First-principles data

Within PBE, the barium titanium tin oxide Ba₂TiSnO₆ in Pmm2 (uniaxial ε_[001] = +1.6%, ε⊥ = 0) is found to have an E(ε) − E(0) of 1.656 meV/atom and a tension-positive uniaxial stress of 2.509 GPa.
CdMgSTe in R3m (+3% isotropic strain within the (10-10) plane) was studied in PBE, where its E(ε) − E(0) equals 10.36 meV/atom and its direction-averaged in-plane stress σip (positive for tension) equals 1.923 GPa.
the Co-Pt-Ni compound Co₂PtNi in Cmmm (uniaxially strained by -0.75% along [001]) was studied in EAM (force field), where its E(ε) − E(0) equals 0.370 meV/atom and its tension-positive uniaxial stress equals -1.291 GPa.
Within LDA, ZnSiN₂ in P2₁/c (-1% isotropic strain within the (001) plane) is found to have an E(ε) − E(0) of 2.350 meV/atom and a direction-averaged in-plane stress σip (positive for tension) of -3.616 GPa.
Within PET-MAD-S 1.6 (machine-learned potential), GeSi₂ in C2/m ((001) in-plane biaxial strain of +3%, no out-of-plane cell relaxation) is found to have an E(ε) − E(0) of 21.45 meV/atom and a direction-averaged in-plane stress σip (positive for tension) of 5.135 GPa.
Within CHGNet 0.3.0 (machine-learned potential), hexagonal MoP (sheared by +2.25% between the [1-100] and [11-20] axes) is found to have an E(ε) − E(0) of 0.719 meV/atom and a stress in shear of 0.709 GPa.
Within MACE-MPA-0 (machine-learned potential), cubic SrTiO3 in Pm-3m (-4.5% uniaxial strain along [111]) is found to have an E(ε) − E(0) of 22.15 meV/atom and a tension-positive uniaxial stress of -12.86 GPa.
ε-Ag3Sn in Pmmn (+1.5% biaxial strain in the (001) plane) was studied in PET-OMAD-S (machine-learned potential), where its E(ε) − E(0) equals 2.003 meV/atom and its direction-averaged in-plane stress σip (positive for tension) equals 1.214 GPa.
Within PBEsol, the magnesium tantalum niobium oxide MgTaNbO₆ in P4₂nm (+0.75% isotropic strain within the (001) plane) is found to have an E(ε) − E(0) of 1.101 meV/atom and a direction-averaged in-plane stress σip (positive for tension) of 2.392 GPa.
the Ag-Cu-Sn compound Ag₃Cu₃Sn₂ in Pmm2 (-1% isotropic strain within the (001) plane) was studied in MACE-MPA-0 (machine-learned potential), where its E(ε) − E(0) equals 0.900 meV/atom and its direction-averaged in-plane stress σip (positive for tension) equals -0.835 GPa.
the tin titanium carbide SnTiC₂ in R-3m ((0001) in-plane biaxial strain of -3.6%, no out-of-plane cell relaxation) was studied in PET-OMat-S (machine-learned potential), where its E(ε) − E(0) equals 45.24 meV/atom and its direction-averaged in-plane stress σip (positive for tension) equals -18.62 GPa.
Within PBE, GeSi₂O₆ in C222 (uniaxially strained by +0.5% along [010]) is found to have an E(ε) − E(0) of 0.074 meV/atom and a tension-positive uniaxial stress of 0.406 GPa.
Within PET-OMat-S (machine-learned potential), the lanthanum manganese silicide LaMnSi₂ in Cmcm (-1% isotropic strain within the (100) plane) is found to have an E(ε) − E(0) of 2.064 meV/atom and a direction-averaged in-plane stress σip (positive for tension) of -1.861 GPa.
Pb₇SSe₃Te₃ in Cm (sheared by +1.5% between the [100] and [010] axes) was studied in LDA (remark: doubtful: the cells may differ in a second way, such as a distortion that only some of them made, so their differences needn't come from the stated change), where its E(ε) − E(0) equals -1.348 meV/atom and its stress in shear equals 0.215 GPa.
double perovskite Ba₂MgWO₆ ((001) in-plane biaxial strain of +1.6%, no out-of-plane cell relaxation) was studied in CHGNet 0.3.0 (machine-learned potential), where its E(ε) − E(0) equals 5.011 meV/atom and its direction-averaged in-plane stress σip (positive for tension) equals 3.538 GPa.
Within PBEsol, the silver palladium iron oxide AgPd₂FeO₄ in C2/m ((001) in-plane biaxial strain of -3%, no out-of-plane cell relaxation) (remark: doubtful) is found to have an E(ε) − E(0) of 31.78 meV/atom.